Computed values

## Ti3NbPt2 (P4/mmm)
DFT (PBEsol) results
volume: 15.7 Å³ per atom

## Sn₂Rh (#225)
OFR2 results
density of states within about 0.2 eV of the Fermi level: 0.385 states/eV per atom
mean Fermi velocity: 8.410 10⁵ m/s

## MgZnSeTe (I212121), at 8 GPa
DFT (LDA) results
calculated smallest direct gap: 1.559 eV

## GaIn₃N₃Sb (#160)
DFT (r2SCAN) results
lowest optical phonon at the zone centre (negative if imaginary): 41.17 cm⁻¹

## Ag₃Nb (#129)
r²SCAN+SOC results
volume: 17.7 Å³ per atom

## Cd₂AgTlF₄Cl₂ (#107), under an applied pressure of 1 GPa
DFT (LDA) results
volume: 18.4 Å³ per atom

## V₂CPb (#194)
mBEEF results
energy of formation: -0.23 eV per atom

## ScAlN2 (P3m1), -1.5% uniaxial strain along [11-20]
PET-MAD-S 1.6 (machine-learned potential) results
mean lattice thermal conductivity at 300 K: 65.80 W/(m K)
lattice thermal conductivity across the c axis at 300 K: 72.39 W/(m K)
lattice thermal conductivity along the c axis at 300 K: 52.63 W/(m K)
mean lattice thermal conductivity at 300 K with a single isotope of each element: 65.83 W/(m K)

## CdNa₂STe (#156)
rVV10 results
hole mass (harmonic mean over directions): 0.309 m_e
shear modulus (Hill average): 13.64 GPa
Young's modulus (Hill average): 35.26 GPa
elastic constant C11: 53.46 GPa
elastic constant C12: 26.70 GPa

## InLaTe2 (R3m)
MACE-MPA-0 (machine-learned potential) results
bulk modulus: 23 GPa

## PtCu5 (P2/m)
hybrid DFT (HSE06) results
calculated band gap: 0.00 eV

## In₂Ga₃P₄Sb (#8)
SevenNet-0 (machine-learned potential) results
volume: 24.5 Å³ per atom

## RuFrCl₂F₄ (#2)
DFT (PBEsol) results
remark: not the ground state
energy of formation: -1.72 eV per atom

## Zn₄Ca₂B₄ON (#65)
PET-OMat-S (machine-learned potential) results
volume: 12.5 Å³ per atom

## MoYRa₂O₆ (#225), biaxially strained by +0.75% in the (001) plane
GAM results
volume: 16.0 Å³ per atom

## K2GaH5 (P4/mmm)
hybrid DFT (HSE06) results
lowest optical phonon at the zone centre (negative if imaginary): -51.84 cm⁻¹